Computed values

DD-PBE0 on HSE06 geometries run on beta-silicon nitride, Si-site Ag, charge -2, spin 1/2, about Cs symmetry, nucleus: Si with 4 N at 1.66 to 1.75 Å, 3.13 Å from the atom with the most spin finished: net spin on the atom (in its Voronoi cell) = 0.003 electrons
rev-vdW-DF2 run on clean Rh(111), band of the symmetric C-H stretch of CH3 bonded to O (one mode per cell) at the reacting site before the step OMe* → O* + CH3* (earlier: OMe is adsorbed alone), 1.0 nm² cell (remark: such values missed their lab check in r2SCAN+rVV10) finished: harmonic wavenumber = 2922 cm-1
r2SCAN+rVV10 run on zero-bias junction of FE ZrO2(001) (Pca2_1) with C-terminated TiC(111) on both sides, 8 cation planes thick, rock-salt TiC strained to fit the film, single domain, polarization counted from cubic fluorite, polarity named as it started, planes counted from the interface that the polarization points away from (remark: not checked against measurements; the film didn't stay uniform, so its phase and any polarization are only the starting ones; an electrode reconstructed; an interface reacted) finished: mean cation Bader charge in cation plane 7 = 2.67 e, mean cation Bader charge in cation plane 8 = 2.46 e
binary-encounter-Bethe (BEB) theory on G0W0 levels//ωB97X-D3(BJ) run on gaseous BFCl, name: chlorofluoroboron (remark: this method missed its lab check) finished: peak total electron-impact ionization cross section = 5.99 Å²
r2SCAN+rVV10 run on periodic (001) heterostructure of alternating BaTiO3 and BaSnO3 perovskite layers, 3 and 1 cation planes in turn, stress-free, space group Amm2 (remark: not checked against measurements) finished: mean bond length of Ba = 2.853 Å, shortest bond of Ba = 2.771 Å, effective coordination number of Ba = 11.9, largest displacement of Ba from its ideal site = 0.11 Å, mean bond length of Ti = 1.941 Å, shortest bond of Ti = 1.852 Å
GGA-PBEsol run on antipolar Pbca-Hf0.25Zr0.75O2 with 6.25% of the host cations replaced by magnesium and 3.12% of the oxygen sites left vacant to compensate, stress-free, one quasi-random Zr23Hf7Mg2O62 cell (remark: not checked against measurements) finished: shortest edge of the pseudocubic cell = 5.020 Å, middle edge of the pseudocubic cell = 5.091 Å, longest edge of the pseudocubic cell = 5.201 Å
HSE06 on r2SCAN geometries run on 1.4×10²¹ cm⁻³ C-doped GaAlAs2 (P-4m2 host, Ga-site dopant fraction 12.5%), ordered alloy, periodic array of neutral dopants, at the undoped r2SCAN lattice, no spin-orbit coupling (remark: not checked against measurements; its carriers are neither clearly free nor bound) finished: energy of the conduction valley at Γ relative to the band edge (undoped host) = 0.049 eV, energy of the conduction valley at 0.94 of the way from Γ to M relative to the band edge (undoped host) = 0.254 eV
ωB97M-V/SMD//B3LYP-D4 run on Al-Sb hydrolysis step in acidic wet etching of AlSb (modeled by the AlCl2(H2O)-SbH2 cluster) with aqueous H3O⁺, 3 further explicit waters, etchant at 1 mol/L, hydrolysis (remark: this method missed its lab check; includes the metal's uptake of water; the metal may hold too few waters) finished: Gibbs energy of the reactant complex relative to the separated reactants (25 °C) = 24.2 kJ/mol, Gibbs energy of the transition state relative to the separated reactants (Al-Sb breaks and H transfer, 25 °C) = 39.9 kJ/mol, Gibbs energy of the product complex relative to the separated reactants (25 °C) = -94.9 kJ/mol
TASK run on near-interface O vacancy complexed with 2 H atoms at o-Hf0.5Zr0.5O2(100)/a-SiO2, 5.7 Å into the amorphous SiO2 from interface 1 (remark: one site in one model; one charge is only metastable; the passivant doesn't stay bonded at the defect; includes a wider rearrangement of the stack; the same calculation in HSE06 missed its lab check) finished: transition level above valence band of orthorhombic Hf0.5Zr0.5O2 (+4/+2) = -0.06 eV, transition level above valence band of orthorhombic Hf0.5Zr0.5O2 (+3/+2) = -1.18 eV
HSE06 hybrid DFT run on aluminum nitride, Al-site Ge next to Al-site Ti, in its lowest form at each charge (remark: its two charges lie on unlike sites or axes; not checked against measurements) finished: transition level above the valence band top at a hydrostatic volume change of -1.5% (+1/-1) = 4.462 eV, transition level above the valence band top at a hydrostatic volume change of +1.5% (+1/-1) = 4.341 eV, transition level above the valence band top at -2% biaxial strain in the (001) plane (+1/-1) = 4.610 eV, transition level above the valence band top at +2% biaxial strain in the (001) plane (+1/-1) = 4.175 eV, transition level above the valence band top at -1% strain under uniaxial stress along [100] in the most favourable orientation (+1/-1) = 4.446 eV, transition level above the valence band top at +1% strain under uniaxial stress along [100] in the most favourable orientation (+1/-1) = 4.363 eV
PBE0-D3(BJ)//ωB97X-D3(BJ) run on gas-phase ligand exchange via proton transfer RhCl3 + HN(CH3)2 → Rh(N(CH3)2)Cl2 + HCl (remark: the same calculation in ωB97M-V missed its lab check on transition metals' reaction enthalpies; a ground state's spin is unsure) finished: reaction enthalpy at 298 K = -54.1 kJ/mol
rev-vdW-DF2 run on clean RuAl(110) surface, ordered monolayer of the phosphonic acid C10H6F17O3P (R-PO(OH)2 → RPO3H* + ½ H2, R = 1H,1H,2H,2H-perfluorodecyl), 3.19 molecules per nm², 2 per cell (remark: not checked against measurements; r2SCAN+rVV10's magnetism here may be an artefact) finished: reaction energy per molecule (from the uncoated surface and the gas, negative if favourable) = -2.55 eV, reaction energy per area (from the uncoated surface and the gas, negative if favourable) = -8.1 eV/nm², work function of the uncoated surface = 4.97 eV
PBEsol ΔSCF on r2SCAN+rVV10 geometries run on clean Cu(111), C atom (bonded to 3 H and N; one of 4 alike) of intact adsorbed W(NtBu)2(NMe2)2, coverage 0.67 per nm² (remark: not checked against measurements) finished: core-level C 1s binding-energy shift (relative to C bonded to 3 H and N in gaseous W(NtBu)2(NMe2)2, after adding the adsorbate-free surface's work function) = -0.53 eV
r2SCAN meta-GGA run on amorphous Ga-Zn-O with Ga:Zn = 1:2, Ga atom (bonded to 4 O; 2.95 Å from the defect) at an O vacancy (charge +2; the missing O was bonded to 1 Ga and 3 Zn; nearest metals Zn at 2.3 Å, Zn at 2.4 Å, Zn at 2.7 Å, Ga at 3.0 Å and Ga at 3.5 Å) (remark: not checked against measurements; a learned potential made the glass; without the cell's charged background, about 0.2 eV higher per unit of positive charge; with the core hole its sign may differ) finished: initial-state Ga 1s binding-energy shift (relative to its element's mean in the defect-free film) = 1.07 eV, initial-state Ga 1s binding-energy shift (relative to the same atom without the defect) = 0.56 eV
a mean-field microkinetic model on optB88-vdW//rev-vdW-DF2 (worse than guessing on published processes) run on thermal ALD of MoSi2 on Si-terminated hexagonal MoSi2(10-11) from MoH2Cp2, then SiH3CH3, doses: 10 Pa for 2 s then 100 Pa for 10 s, with 5 s purges (remark: this model missed its lab check; growth from the precursor alone may be false; the model has no sink for the precursor's carbon, so any that stays limits growth; saturation is unsure, as dense layers rebuild the surface; no growth of MoSi2; that may be false, as this functional puts deposition too far uphill) finished: net Mo growth per cycle (100 °C) = 0.00 atoms/nm², net Si growth per cycle (100 °C) = 0.00 atoms/nm²
GGA-PBEsol run on a 6-atom Mn cluster on bare TiC(100), unreacted with the surface (remark: the same calculation in r2SCAN+rVV10 missed its lab check) finished: energy of the heaped or upright form less the flat-lying form = 0.43 eV